Computed values

According to r²SCAN, Mo8Ni7NaO32 (P1) has a density of 5.56 g/cm³, an energy above competing phases of 21 meV/atom and a cohesive energy of 5.37 eV/atom.
According to r2SCAN+U, Al2Ni5O8 (Immm) has a density of 5.66 g/cm³ and an energy above competing phases of 70 meV/atom.
According to r²SCAN, Lu10Na5CsO18 (C2/m) has a density of 7.30 g/cm³ and a cohesive energy of 6.19 eV/atom.
According to r2SCAN+rVV10, Sc2S3 (scandium(III) sulfide) (Fddd) has a density of 2.94 g/cm³ and a cohesive energy of 5.75 eV/atom. Experiment gives it a density of 2.96 g/cm³ (orthorhombic, powder, x-ray diffraction) and a cohesive energy of 5.71 eV per atom (heats of formation).
At the r²SCAN level, PbInNb16Si6C8 (P-6m2) shows a density of 7.43 g/cm³, a cohesive energy of 6.67 eV/atom and a states at Fermi level of 0.354 per eV per atom.
At the r²SCAN level, CuPd3RhSc4Lu (P4/nmm) shows a density of 7.77 g/cm³, an energy above competing phases of 41 meV/atom, a cohesive energy of 4.99 eV/atom and a states at Fermi level of 0.65 per eV per atom.
According to r²SCAN, Zn4N2BrCl (I-42m) has a density of 5.03 g/cm³, an energy above competing phases of 105 meV/atom and a cohesive energy of 2.74 eV/atom.
According to r2SCAN+rVV10, LiCl·H2O (Pmma) has a density of 1.84 g/cm³, an energy above competing phases of 7 meV/atom and a cohesive energy of 3.60 eV/atom. In the lab, LiCl(H2O) (tetragonal) shows a density of 1.78 g/cm³.
According to r²SCAN, BeB12H10 (C2/c) has a density of 1.18 g/cm³, an energy above competing phases of -11 meV/atom and a cohesive energy of 4.62 eV/atom.
According to r²SCAN, Ta23CuN12 (Pm) (treated as non-magnetic) has a density of 15.30 g/cm³, a cohesive energy of 7.75 eV/atom and a states at Fermi level of 0.33 per eV per atom.
According to r²SCAN, W3MnMgN5 (Cm) has a density of 11.41 g/cm³, an energy above competing phases of 72 meV/atom, a cohesive energy of 5.99 eV/atom and a states at Fermi level of 0.12 per eV per atom.
According to r²SCAN, ZrHf2Sc2Si3 (Cmcm) has a density of 6.78 g/cm³, an energy above competing phases of 48 meV/atom, a cohesive energy of 5.87 eV/atom and a states at Fermi level of 0.62 per eV per atom.
At the r²SCAN level, Ta2O3 (P4/mmm) shows a density of 9.85 g/cm³, an energy above competing phases of 78 meV/atom, a cohesive energy of 7.42 eV/atom and a states at Fermi level of 0.15 per eV per atom.
According to r²SCAN, Zn3Ni8GeSi12 (I-4m2) has a density of 5.61 g/cm³, an energy above competing phases of 18 meV/atom, a cohesive energy of 4.57 eV/atom and a states at Fermi level of 0.26 per eV per atom.
According to r²SCAN, Pt12Ni12Si22BAs (P1) has a density of 9.63 g/cm³, an energy above competing phases of 44 meV/atom, a cohesive energy of 5.45 eV/atom and a states at Fermi level of 0.33 per eV per atom.
At the r²SCAN level, MnLiS2 (C2/m) shows a density of 3.23 g/cm³, an energy above competing phases of 19 meV/atom, a cohesive energy of 3.83 eV/atom and a states at Fermi level of 0.19 per eV per atom.
According to r²SCAN, AcF3 (actinium fluoride) (P6_3/mmc) has a density of 7.78 g/cm³, an energy above competing phases of 12 meV/atom and a cohesive energy of 6.11 eV/atom. As measured, AcF3 (LaF3 type, P-3c1) has a density of 7.88 g/cm³ (X-ray diffraction).
At the r²SCAN level, GaCa2Si3 (Imm2) shows a density of 3.14 g/cm³, an energy above competing phases of 18 meV/atom, a cohesive energy of 3.97 eV/atom and a states at Fermi level of 0.30 per eV per atom.
According to r²SCAN, Rb3Ba10Cu2Nb15O50 (P2/m) has a density of 5.32 g/cm³, an energy above competing phases of 29 meV/atom and a cohesive energy of 6.32 eV/atom.
At the r2SCAN+rVV10 level, RaSnO3 (P63/mmc) shows a density of 8.67 g/cm³, an energy above competing phases of 7 meV/atom and a cohesive energy of 5.20 eV/atom.
According to GGA-PBEsol, Co10Fe2K3As36 (P-3) has a density of 6.98 g/cm³, an energy above competing phases of -10 meV/atom and a states at Fermi level of 0.24 per eV per atom.
According to rev-vdW-DF2, InAsSe3 (Cmc2_1) has a density of 5.69 g/cm³ and an energy above competing phases of -6 meV/atom.
According to r²SCAN, Ta5Si8 (P4/mbm) has a density of 9.21 g/cm³, a cohesive energy of 6.17 eV/atom and a states at Fermi level of 0.272 per eV per atom.
At the r²SCAN level, ZnCaS2 (P6_3mc) shows a density of 3.20 g/cm³, an energy above competing phases of 167 meV/atom and a cohesive energy of 3.92 eV/atom.